DFT results

gaseous Si(OMe)3(dmae), name: (2-dimethylaminoethoxy)trimethoxysilane; ωB97M-V//ωB97X-D3(BJ); energy of the optimised cation relative to the vertically ionised molecule: -0.87 eV
gaseous Sc(NH2)(NEtMe)2, name: amidobis(ethylmethylamido)scandium; ωB97M-V//ωB97X-D3(BJ); energy of the rearranged cation relative to the cation at the neutral geometry: -0.72 eV
gaseous V(NtBu)F3, name: (tert-butylimido)trifluorovanadium; ωB97M-V//ωB97X-D3(BJ) (remark: spin-contaminated; the ion is at best metastable); energy of the optimised cation relative to the vertically ionised molecule: -0.59 eV
gaseous TeCl(NEt2), name: chloro(diethylamido)tellurium; ωB97M-V//ωB97X-D3(BJ) (remark: the ion is at best metastable); energy of the optimised cation relative to the vertically ionised molecule: -0.48 eV